Computed values

At the PET-OMat-S (machine-learned potential) level, ScB4As5 (R3m, No. 160) shows a lowest optical phonon at the zone centre (negative if imaginary) of -89.22 cm⁻¹.